Computed values

crystal  case  functional  remark  net per-cycle Ru growth at 200 °C [atoms/nm²]
thermal ALD of Ru on Ru(0001) from Ru(EtCp)(dmpd), then O2, then CH3OH  doses: 10 Pa for 2 s then 100 Pa for 10 s then 100 Pa for 10 s, with 5 s purges, dmpd: 2,4-dimethylpentadienyl  a mean-field microkinetic model on r2SCAN+rVV10//rev-vdW-DF2 (worse than guessing on published processes)  this model missed its lab check; the model has no sink for the precursor's carbon, so any that stays limits growth; no growth of Ru, with solid RuO2 favoured; that may be false, as this functional puts deposition too far uphill  0.00